K2SiP2 in #72 by MACE-MPA-0+D3(BJ) (machine-learned potential) -> bulk modulus B 34 GPa
Hf3PdNi2Al3 in #189 by PET-OMat-S (machine-learned potential) -> bulk modulus B 138 GPa
Cs2In2As2O in C2/m by MACE-MPA-0 (machine-learned potential) -> bulk modulus B 24 GPa
Fe5Ge in #164 by PBEsol -> bulk modulus B 204 GPa
Na2LiLu3Rh3Sb3 in #44 by r2SCAN -> bulk modulus B 100 GPa
Co2Ni5Ir in #139 by PET-OMat-S (machine-learned potential) -> bulk modulus B 193 GPa
Mg4HfZr3Ni8 in I4/mmm by PET-OMat-S (machine-learned potential) -> bulk modulus B 113 GPa
Nb4CoAs in #124 by PBEsol -> bulk modulus B 201 GPa
BaZn2Al in R-3m by PBEsol -> bulk modulus B 45 GPa
VMnGa in #107 by PBEsol -> bulk modulus B 200 GPa
FePdP in #129 by PBEsol -> bulk modulus B 208 GPa
K2NaZnF6 in #225 by PET-MAD-S 1.6 (machine-learned potential) -> bulk modulus B 49 GPa
TaFe2Pt in #119 by EAM (force field) -> bulk modulus B 219 GPa
Fe2Rh3Cu in #164 by MACE-MPA-0 (machine-learned potential) -> bulk modulus B 192 GPa
AgCuAl2Te4 in #121 by PET-OMat-S (machine-learned potential) -> bulk modulus B 46 GPa
Al3B2P5 in #44 by PBEsol -> bulk modulus B 105 GPa
Sn5Si in #36 by r2SCAN -> bulk modulus B 41 GPa
Hf4AuS8 in #216 by PBEsol -> bulk modulus B 71 GPa
Mn2Fe2CoPd2Ni in #69 by PBEsol -> bulk modulus B 154 GPa
CuSn4 in #68 by PET-OMAD-S (machine-learned potential) -> bulk modulus B 56 GPa
LaY2Sc2 in #127 by PET-OMat-S (machine-learned potential) -> bulk modulus B 38 GPa
CuIn4AlSe8 in P-42m by PET-MAD-S 1.6 (machine-learned potential) -> bulk modulus B 33 GPa
Pu2Pt in #62 by MACE-MPA-0 (machine-learned potential) -> bulk modulus B 73 GPa
FeCoPt5Ni3 in #8 by PET-OMat-S (machine-learned potential) -> bulk modulus B 175 GPa